Simulation summary

formula & symmetry & system & theory & calculated band gap [eV] \\
\hline
Sr5Fe5O14 & Pmmm & - & HSE06 & 0.0 \\
GaSiSe & R-3m & - & evGW0 & 2.1 \\
Lu8PdGe3O20 & P1 & - & HSE06 & 2.2 \\
Zr3WN6 & Cmc21 & - & DD-r2SCANH with spin-orbit coupling & 2.7 \\
NaBiSe$_{2}$ & R$\bar{3}$m & - & HSE06 & 1.7 \\
ordered Pb$_{2}$Hf$_{0.125}$Ti$_{0.875}$O$_{4}$ & Cm & spin polarization neglected & r2SCANh & 3.6 \\
Zn2GeSiN4 & P21 & - & G0W0 with spin-orbit coupling & 4.5 \\
Sr2MoO5 & Pnma & - & HSE06 & 3.6 \\